Computed values

clean amorphous InGaZnO4, C atom (in C6H15InN; bonded to 2 H, C and In) of reacted (3-dimethylaminopropyl)dimethylindium (split into C6H15InN (on O) and CH3 (on In)), adsorbed at an areal density of 0.86/nm² / HSE06 ΔSCF on r²SCAN+rVV10 geometries (remark: not checked against measurements; one small patch, and a learned potential made the glass; other products may be lower) / core-level C 1s binding-energy shift (relative to C bonded to 2 H, C and In in gaseous InMe2(dmp)): 0.87 eV